Computed values

Formula & Symmetry & Functional & Remark & Formation energy from the elements [eV/atom] \\
\hline
Zr5In2Sn & I4/mmm & r2SCAN & - & -0.43 \\
ordered Ba0.5Ca0.5Te & P4/mmm & HSE06 & - & -1.86 \\
CaNi2Pd2In6 & Amm2 & PET-OMat-S (machine-learned potential) & - & -0.34 \\
TaCo2Al5 & I4/mmm & MACE-MPA-0 (machine-learned potential) & - & -0.43 \\
CaNi2Pd2Al6 & Amm2 & r2SCAN-L & doubtful: it includes the strain energy of another functional's geometry & -0.62 \\
Y6ScInN8 & P2/m & revTPSS & - & -1.57 \\
Ta2TiSi3C6 & P3m1 & LDA & doubtful: it includes the strain energy of another functional's geometry & 0.01 \\
ordered ScSe0.2S0.8 & R-3m & MACE-MPA-0 (machine-learned potential) & - & -1.83 \\
HfPdNi2Si4 & Pm & HSE06 & doubtful: it includes the strain energy of another functional's geometry & -0.49 \\
Ti3Cu4SiGe & P-62m & r2SCAN & - & -0.41 \\
MnPSe4 & C2/m & rev-vdW-DF2 & - & -0.26 \\
NbMo3S8 & Imm2 & r2SCAN+D3(BJ)-ATM & doubtful: it includes the strain energy of another functional's geometry & -1.11 \\